Calculated properties

## Si2BP [I-42d]
a thermal average over PBEsol's bands (fitted to HSE06's) results
HSE06 conductivity effective mass of electrons: 0.317 m₀

## β-B2O3 [Cmc21, orthorhombic], carriers: electrons
a thermal average over PBEsol's bands (fitted to HSE06's) results
HSE06 conductivity effective mass of electrons: 0.635 m₀

## CsNdO2 [P63/mmc, hexagonal], carriers: electrons
a thermal average over PBEsol's bands (fitted to HSE06's) results
HSE06 conductivity effective mass of electrons: 0.518 m₀

## TlHoTe2 [R-3m, rhombohedral]
a thermal average over PBEsol's bands (fitted to HSE06's) results
HSE06 conductivity effective mass of electrons: 0.635 m₀

## KIrTe2 [R-3m, rhombohedral], carriers: electrons
a thermal average over PBEsol's bands (fitted to HSE06's, with spin-orbit coupling) results
HSE06 conductivity effective mass of electrons: 0.298 m₀

## InGa3N4 [P63mc]
a thermal average over PBEsol's bands (fitted to HSE06's) results
HSE06 conductivity effective mass of electrons: 0.179 m₀

## GeSi3C4 [P-4m2, tetragonal], carriers: electrons
a thermal average over PBEsol's bands (fitted to HSE06's, with spin-orbit coupling) results
HSE06 conductivity effective mass of electrons: 0.313 m₀

## BeSnP2 [I-42d, tetragonal], carriers: electrons
a thermal average over PBEsol's bands (fitted to HSE06's, with spin-orbit coupling) results
HSE06 conductivity effective mass of electrons: 0.344 m₀